Calculations on MgAl2Te4 (R-3m) with PET-MAD-S 1.6+D3(BJ) (machine-learned potential) yield a c44 of 10.85 GPa and a Voigt-Reuss-Hill Poisson ratio ν_VRH of 0.278. Calculations on CrAu5 (Cmmm) (-1.5% biaxial strain in the (001) plane) with PBEsol yield a density of states within about 0.4 eV of the Fermi energy of 0.419 states/eV per atom, a maximum phonon frequency at Γ (simulation cell) of 196.0 cm⁻¹, a largest single-site spin moment (m_max) of 3.650 μB, an E_strained − E_unstrained of 2.625 meV/atom and a mean in-plane stress (negative in compression) of -1.930 GPa.